* zinc-blende GaSb (space group F4̄3m): PET-OMat-S (machine-learned potential) shear modulus (Hill average) 30.09 GPa, Young's modulus (Hill average) 74.00 GPa, energy relative to the wurtzite structure -2.88 meV/atom; vs lab value: shear modulus 35.4 GPa (zincblende, isotropic polycrystal average), Young's modulus 85 GPa (polycrystal, 298 K)